First-principles data

[PBEsol ΔSCF on r2SCAN+rVV10 geometries] silanol-terminated SiO2 (α-cristobalite, (101) face) with 4.9 single ≡Si–OH sites per nm², C atom (in C3H11AlNO3; bonded to 3 H and N; one of 3 alike) of the adsorbed product of the step O-AlH2(NMe3)* + O3 → O-AlH(NMe3)(OOOH)* (earlier: AlH3(NMe3) binds at O-H and loses H as H2), θ = 0.61 nm⁻² (remark: its lab check passed, but had no case like this; the product may have lower forms): C 1s core-level binding energy (CLBE, from the surface's pre-adsorption vacuum level, aligned to one measured peak) = 292.20 eV
[RPBE//rev-vdW-DF2] CH2CH(O)CCH* → CHCCH(CH)O* + H* on Ir(100): E_TS − E_IS, with the adsorbed reactant as initial state = 0.50 eV
[BEEF-vdW on rescaled rev-vdW-DF2 geometries] single Mo-for-Ti substitution 4.5 Å deep in the Si-terminated C49-TiSi2(021) slab, lattice parameters a < c < b (remark: the same calculation in rev-vdW-DF2 missed its lab check on pure metals; the real surface would probably be partly covered by its own adatoms): E_sub (Mo replacing Ti, solid Mo and Ti as references) = 0.94 eV
[r2SCAN+rVV10] clean AlN(0001)-2×2 with Al adatoms, reaction N2H4(g) → NH2* + NH2* (dissociative adsorption; NH2 goes to the Al adatom and NH2 to the Al rest atom) at an adatom and the nearest rest atom (bare Al and bare Al), 1.00 nm² cell: interatomic distance of the shorter of the two new N-Al bonds after the reaction = 1.79 Å, newly formed N-Al bond length in the product (longer of two) = 1.91 Å
[rev-vdW-DF2] dissociation step *CH3OH → *CH3 + *OH on O/Ru(10-15) with 8.9 O atoms per nm² already on the surface, A = 1.35 nm² (remark: the search may have missed a lower arrangement of the layer): length of the breaking C-O bond in the transition state = 2.04 Å, modulus of the imaginary harmonic frequency of the transition structure on a rigid slab = 502 cm⁻¹, q_Bader(ads) at the TS = -0.06 e, zero-point energy correction to the forward activation energy = -0.14 eV
[DD-PBE0 on HSE06 geometries] 4H-SiC, interstitial Ir (Ir_i), 4H polytype, charge +2, spin 1/2, about Cs symmetry, nucleus: Si with 4 C at 1.77 to 2.05 Å and 1 Ir at 2.20 Å, 2.2 Å from the atom with the most spin, mean of 2 alike (remark: this charge is never the stable one; sensitive to the k-mesh): net spin within the atom's Voronoi cell = 0.035 electrons
[DFT-r2SCAN] V_N–H complex near the Si3N4/polar Al0.25Ga0.75N interface, 1.4 Å into amorphous Si3N4 from interface 2 (N face, (000-1), of Al0.25Ga0.75N) (remark: one site in one model; the passivant doesn't stay bonded at the defect; its depth differs with its charge; not checked against measurements): binding energy of H referenced to interstitial H (5.7 Å into the amorphous Si3N4), Fermi energy at the VBM of Al0.25Ga0.75N, positive = bound = 1.25 eV
[DFT-HSE06] HfO2 (Pca21), Si on Hf's site next to a vacancy of O, charge -3, spin 1/2, on the O site with 3 Hf at a mean 2.10 Å, about C1 symmetry, nucleus: Hf with 7 O at 2.06 to 2.26 Å, 5.48 Å from the atom with the most spin (remark: hardly checked against measurements for such a metal; the electron may be partly the host's own; the orbital term is left out, and may be large; the isotropic part lacks core polarization): ¹⁷⁷Hf Fermi contact hyperfine interaction = 20.2 MHz, dipolar ¹⁷⁷Hf hyperfine coupling constant T (A∥ = a_iso + 2T) = 0.68 MHz